PBEsol (partly with r²SCAN force constants) + T-matrix and Boltzmann transport gives an iron dopant on a silicon site (FeSi) in beta-trisilicon tetranitride (#176) (charge state -2, 4 unpaired electrons, free-carrier scattering neglected, defect concentration 1 × 10²⁰ cm⁻³) (remark: the same calculation in r2SCAN missed its lab check on dopants that give free carriers; the defect's scattering is probably a little low; leaves out scattering by the defect's spin or reorientation; this method makes the pure crystal's conductivity far too high; sensitive to a small gap between the defect's levels) a mean phonon relaxation rate due to defect scattering at 2 THz of 2.9 ns⁻¹, a mean phonon relaxation rate due to defect scattering at 3 THz of 130 ns⁻¹, a mean phonon relaxation rate due to defect scattering at 4 THz of 120 ns⁻¹, a mean phonon relaxation rate due to defect scattering at 6 THz of 210 ns⁻¹, a mean phonon relaxation rate due to defect scattering at 8 THz of 180 ns⁻¹ and a mean phonon relaxation rate due to defect scattering at 12 THz of 140 ns⁻¹. ωB97X-D3(BJ) gives gaseous SiF2(OEt)⁻ (singlet, anion of: ethoxodifluorosilicon) a r(Si-F) (center to ligand) of 1.691 Å, a r(Si-O) of 1.720 Å, a F–Si–F angle of 95 degrees and a θ(F–Si–O) of 98 degrees. a collision-limit estimate on PBE0-D3(BJ) predicts that the gas-phase reaction InH3(NH3) → InH3 + NH3 (remark: not checked against measurements) has a log10 of the upper-bound first-order rate constant (s⁻¹) in the high-pressure limit at 200 °C of 8.3, a log10 of the upper-bound first-order rate constant (s⁻¹) in the high-pressure limit at 300 °C of 9.6 and a log10 of the upper-bound first-order rate constant (s⁻¹) in the high-pressure limit at 400 °C of 10.6. HSE06 ΔSCF on r²SCAN+rVV10 geometries gives an O atom (in a molecule with no bond to the surface; bonded to C and Si; accepting an H bond from O) of intact adsorbed SiMe3(OMe) on (101) surface of α-cristobalite SiO2 with a single-silanol density of 4.9 nm⁻² (surface coverage 0.61 nm⁻²) (remark: its lab check passed, but had no case like this) a BE(O 1s) relative to E_vac of the surface prior to adsorption (single-line experimental calibration) of 537.99 eV and an O 1s core-level shift with respect to the substrate line of 0.04 eV. r²SCAN gives diffusion of interstitial aluminum in molybdenum monocarbide (#187) a net Bader charge of the Al atom in the transition state of 1.97 e, an Al magnetic moment at the saddle point of 0.0 μB, a transition-state relaxation volume of 14.4 Å^3, a minimum Al-C distance at the transition state of 2.02 Å and a minimum Al-Mo distance at the transition state of 2.25 Å. PBE0-D3(BJ) predicts that the gas-phase reaction Al(C2H5)Cl2 → Al(C2H5)Cl + Cl (remark: not checked against measurements) has a reaction enthalpy at 298 K of 482.7 kJ/mol and a reaction entropy ΔS at T = 298 K and p = 1 bar of 139 J/(mol K). r²SCAN+rVV10 gives pristine AlN(10-10) after adsorption of 1.1 HF/nm² (0.93 nm² surface cell) a number of broken back bonds per cell of 0.0. r²SCAN+rVV10 gives initially bare monoclinic HfO2(-111), after adsorbing 5.3 HBr per nm² (1.31 nm² cell) (remark: a rebuilt layer, which a real surface needn't reach) an E_HOMO of the slab (vs. vacuum level) of -7.21 eV and a CBM of the slab vs. vacuum of -3.77 eV.